First-principles data

Q: What does PBEsol on HSE06 geometries give for Ga on Hf's site next to Ta on Hf's site in HfZrO4 (Pc) (polar orthorhombic phase, Hf and Zr in alternate (001) planes, charge +1, spin 1/2, about C1 symmetry, nucleus: Ta with 7 O at 1.92 to 2.27 Å, part of the defect, 4.22 Å from the atom with the most spin) (remark: transition-metal guests' couplings missed their lab check; a lower, rearranged state exists; the isotropic part lacks core polarization)?
A: The axial ¹⁸¹Ta hyperfine coupling b (A∥ = a + 2b) is 0.52 MHz.